First-principles data

Bi2S1.5Se1.5 (space group Pnma), substitutionally disordered alloy
functional: HSE06
theoretical band-gap energy: 1.74 eV

Ba3(CO3)Cl4 (space group Pnma), (011) facet, terminated by 2 Cl, with Ba beneath
functional: r2SCAN
scalar surface stress ½ Tr f (positive if tensile): 0.2 N/m

ZnGa2GeN4 (space group I-42m), vacancy on the N sublattice, chemical potential limit: equilibrium with host decomposition phases
functional: r2SCAN with HSE06 band edges
E_f(q = +3, EF = E_VBM): -0.16 eV
E_f(q = +2, EF = E_VBM): 0.06 eV
E_f(q = +1, EF = E_VBM): 0.36 eV
E_f(q = 0, EF = E_VBM): 2.97 eV
E_f(q = -1, EF = E_VBM): 5.92 eV

YSbS3 (space group P21/m), Mg on Y's site, in the growth that favours it most
functional: r2SCAN+rVV10 with HSE06 band edges
E_f(q = +1, EF = E_VBM): 1.21 eV
E_f(q = 0, EF = E_VBM): 1.12 eV
E_f(q = -1, EF = E_VBM): 1.14 eV